Calculations on the band of the O-H stretch of hydrogen-bonded OH bonded to Si (one mode per cell) at the reacting site before the step Al-O-H* + Hf(NMe2)4 → Al-O-Hf(NMe2)3* + HNMe2 (earlier: AlMe3 monomer binds at O-H and loses Me as CH4, then H2O replaces the grafted group's Me with OH, releasing CH4 (twice)) on α-cristobalite SiO2(101) with 4.9 single silanols per nm² (1.6 nm² cell) with r²SCAN+rVV10 (remark: such values missed their lab check in r2SCAN+rVV10; rough for a hydrogen-bonded group) yield an anharmonic wavenumber (Morse estimate) of 2943 cm-1.

Calculations on the band of the N-H stretch of hydrogen-bonded NH2 bonded to Hf and Si (one mode per cell) at the reacting site before the step N-H* + N-HfCl3* → (N)2HfCl2* + HCl (earlier: HfCl4 binds at N-H and loses Cl as HCl) on β-Si3N4(0001) surface terminated with 6.0 NH2 and 6.0 NH per nm² (lateral cell size 1.5 nm²) with r²SCAN+rVV10 (remark: such values missed their lab check in r2SCAN+rVV10; rough for a hydrogen-bonded group) yield an anharmonic wavenumber (Morse estimate) of 3144 cm-1.